Computed values

| Formula | Symmetry | Theory | Electron effective mass [electron masses] |
|---|---|---|---|
| Au5Ba2S6Y | C2/m | optB88-vdW | 0.42 |
| bismuth orthoniobate | C2/c | PBEsol | 1.12 |
| MgO4Y2 | Imma | HSE06 | 0.42 |
| InO2PS2 | P1 | MS2 | 0.58 |